Simulation summary

At the r2SCAN+rVV10 level, HfSn₂S₆ (No. 148) shows a mh* (harmonic average over directions) of 0.705 mₑ. At the MGGAC level, Ag₂B₂Te₃Se (No. 5) shows a mh* (harmonic average over directions) of 0.294 mₑ. At the GAM level, Fr2AgBiCl6 (Fm-3m) shows a mh* (harmonic average over directions) of 0.511 mₑ. At the r²SCAN level, AgCuCdSiSe₄ (No. 82) shows a mh* (harmonic average over directions) of 0.297 mₑ. At the r²SCAN level, YInSSe (No. 160) shows a mh* (harmonic average over directions) of 0.349 mₑ. According to r²SCAN, Zn2ZrO4 (Fd-3m) (remark: doubtful) has a mh* (harmonic average over directions) of 1.280 mₑ. According to SG4, Ga5P4Sb (Imm2) has a mh* (harmonic average over directions) of 0.270 mₑ. At the LDA level, HgHCl (No. 1) shows a mh* (harmonic average over directions) of 1.536 mₑ.